Calculated properties

zircon (ZrSiO4), nitrogen replacing oxygen complexed with phosphorus replacing silicon, charge -1, spin 1/2, about C1 symmetry, nucleus: P with 3 O at 1.55 to 1.57 Å and 1 N at 1.56 Å, part of the defect, 3.68 Å from the atom with the most spin by DD-PBE0 on HSE06 geometries (remark: this charge is never the stable one) -> net spin on the atom (in its Voronoi cell) 0.006 electrons
BN in F-43m, C on N's site next to Mg on B's site, charge -1, spin 1/2, about C3v symmetry, nucleus: N with 4 B at 1.55 to 1.58 Å, 2.6 Å from the atom with the most spin, mean of 6 alike by r²SCAN on HSE06 geometries -> net spin on the atom (in its Voronoi cell) 0.004 electrons
bixbyite In2O3, nitrogen replacing oxygen complexed with an indium monovacancy, charge +1, spin 1/2, on the In site with 6 O at a mean 2.19 Å, about C1 symmetry, nucleus: In with 5 O at 2.08 to 2.22 Å, 3.43 Å from the atom with the most spin by DD-PBE0 on HSE06 geometries (remark: this charge is never the stable one) -> net spin on the atom (in its Voronoi cell) 0.002 electrons
HfSiO4 in #141, titanium replacing hafnium complexed with an oxygen monovacancy, charge -1, spin 1/2, about Cs symmetry, nucleus: O with 1 Si at 1.64 Å, 1 Hf at 2.09 Å and 1 Ti at 2.21 Å, 2.21 Å from the atom with the most spin by r²SCAN on HSE06 geometries -> net spin on the atom (in its Voronoi cell) 0.000 electrons
diamond cubic Si, substitutional zinc complexed with chromium at an interstitial site, charge 0, spin 2, about Cs symmetry, nucleus: Si with 3 Si at 2.34 to 2.36 Å, 1 Zn at 2.53 Å and 1 Cr at 2.61 Å, 2.61 Å from the atom with the most spin, mean of 2 alike by PBEsol on HSE06 geometries -> net spin on the atom (in its Voronoi cell) 0.014 electrons
zinc-blende GaP, mercury replacing gallium, charge 0, spin 1/2, about Cs symmetry, nucleus: Ga with 4 P at 2.33 to 2.37 Å, 2.33 Å from the atom with the most spin by DD-PBE0 on HSE06 geometries (remark: probably depends on the cell's size; sensitive to the k-mesh) -> net spin on the atom (in its Voronoi cell) 0.001 electrons
zinc-blende SiGe, fluorine at an interstitial site complexed with oxygen at an interstitial site, an ordered alloy, charge 0, spin 1/2, about Cs symmetry, nucleus: Si with 4 Ge at 2.39 to 2.43 Å and 1 F at 2.70 Å, 6.13 Å from the atom with the most spin, mean of 2 alike by HSE06 (remark: this charge is never the stable one; sensitive to the k-mesh) -> net spin on the atom (in its Voronoi cell) 0.020 electrons, net s spin on the atom (in its PAW sphere) 0.001 electrons, net p spin on the atom (in its PAW sphere) 0.009 electrons
baddeleyite-type HfO2, scandium replacing hafnium complexed with scandium replacing hafnium, charge -1, spin 1/2, about C1 symmetry, nucleus: Sc with 7 O at 2.06 to 2.33 Å, part of the defect, 2.17 Å from the atom with the most spin by r²SCAN on HSE06 geometries (remark: this charge is never the stable one) -> net spin on the atom (in its Voronoi cell) -0.011 electrons
4H-SiC in P63mc, C on Si's site next to Cl on C's site, 4H polytype, charge +2, spin 1/2, on the hexagonal site of Si and the quasi-cubic site of C, about Cs symmetry, nucleus: Si with 4 C at 1.87 to 1.91 Å, 2.61 Å from the atom with the most spin, mean of 2 alike by HSE06 -> net spin on the atom (in its Voronoi cell) 0.037 electrons, net s spin on the atom (in its PAW sphere) 0.006 electrons, net p spin on the atom (in its PAW sphere) 0.007 electrons, net d spin on the atom (in its PAW sphere) 0.008 electrons
quartz (SiO2) in #154, bismuth replacing silicon, charge 0, spin 1/2, about C1 symmetry, nucleus: Si with 4 O at 1.60 to 1.62 Å, 4.27 Å from the atom with the most spin by r²SCAN on HSE06 geometries -> net spin on the atom (in its Voronoi cell) 0.004 electrons
corundum (Al2O3), carbon replacing aluminum complexed with yttrium replacing aluminum, charge 0, spin 1/2, about C1 symmetry, nucleus: Y with 7 O at 1.98 to 2.98 Å, part of the defect, 3.19 Å from the atom with the most spin by r²SCAN on HSE06 geometries -> net spin on the atom (in its Voronoi cell) 0.007 electrons
ZB GaAs, arsenic-on-gallium antisite complexed with oxygen replacing arsenic, charge 0, spin 1/2, about C3v symmetry, nucleus: As with 4 Ga at 2.45 to 2.48 Å, 8.31 Å from the atom with the most spin, mean of 6 alike by r²SCAN on HSE06 geometries (remark: this charge is never the stable one; the cell is far too small for this state) -> net spin on the atom (in its Voronoi cell) 0.010 electrons
argutite (GeO2), arsenic replacing germanium, charge 0, spin 1/2, about D2h symmetry, nucleus: As with 6 O at 1.93 to 1.96 Å, part of the defect and with the most spin by r²SCAN on HSE06 geometries (remark: this charge is never the stable one) -> net spin on the atom (in its Voronoi cell) 0.265 electrons
monoclinic ZrO2 in #14, carbon replacing oxygen complexed with magnesium replacing zirconium, charge -1, spin 1/2, on the O site with 3 Zr at a mean 2.09 Å, about C1 symmetry, nucleus: Zr with 6 O at 2.05 to 2.29 Å and 1 C at 2.61 Å, 2.61 Å from the atom with the most spin by DD-PBE0 on HSE06 geometries (remark: this charge is never the stable one) -> net spin on the atom (in its Voronoi cell) 0.094 electrons
Ge-I, titanium at an interstitial site, at the measured lattice, charge +1, spin 3/2, about Td symmetry, nucleus: Ge with 4 Ge at 2.43 to 2.52 Å and 1 Ti at 2.57 Å, 2.57 Å from the atom with the most spin, mean of 4 alike by r²SCAN on HSE06 geometries -> net spin on the atom (in its Voronoi cell) 0.038 electrons
anatase (TiO2), cobalt replacing titanium, charge -2, spin 3/2, about C2 symmetry, nucleus: Ti with 6 O at 1.83 to 2.00 Å, 3.76 Å from the atom with the most spin, mean of 2 alike by DD-PBE0 on HSE06 geometries -> net spin on the atom (in its Voronoi cell) 0.017 electrons